At the the Bethe-Salpeter equation (on r2SCAN's bands, from HSE06's gap) level, delafossite CuAlO2 in R-3m (gap: HSE06) shows a first optically allowed excitonic transition energy (using the HSE06 bandgap) of 3.47 eV.
At the r2SCAN+rVV10 level, CsSb(SO4)2 in P1 shows a calculated density of 3.73 g/cc, a decomposition energy (negative if stable) of 40 meV atom⁻¹ and an atomization energy per atom of 4.35 eV atom⁻¹.